## LiIrSn4 (I4/mcm)
r2SCAN+rVV10 results
density ρ: 9.09 g/cm^3
energy relative to competing phases: -34 meV/atom
cohesive energy E_c: 4.16 eV/atom
total DOS at the Fermi energy: 0.20 per eV per atom

## BaPrCuS3 (Cmcm), (011) surface
r2SCAN+rVV10 results
surface energy per unit area: 0.71 J/m2

## Ta2WMo3N2 (P4mm), spin-orbit: if heavy
Ziman's formula (on r2SCAN's electron-phonon coupling, with PBEsol's spin-orbit correction) results
(1/ρ)(dρ/dT) of the phonon-limited resistivity at 300 K in r2SCAN with any SOC correction: 0.379 % per K

## barium metatantalate (C2/m)
r2SCANh results
ΔH_f: -3.23 eV/atom